Simulation summary

Pb2WO5 (Cc) | r2SCAN | E$_f$ -1.86 eV/atom